Calculated properties

tetragonal silver tetraiodomercurate [P-4m2] by r2SCAN+rVV10 → ρ 6.25 g/cm^3, energy relative to the most stable decomposition products 4 meV atom⁻¹, E_coh 2.13 eV atom⁻¹ [lab value: Ag2HgI4 (I-4): density = 6.02 g/cm³]
Ba2CaUO6 [Fm-3m] by r2SCAN meta-GGA → ρ 6.54 g/cm^3, energy relative to the most stable decomposition products 27 meV atom⁻¹, E_coh 6.23 eV atom⁻¹
cubic Na3Li9As4 [Pm-3m] by r2SCAN meta-GGA → volume 15.8 Å3/atom
IrSbSe [Pca21] by HSE06 hybrid DFT → theoretical bandgap 1.55 eV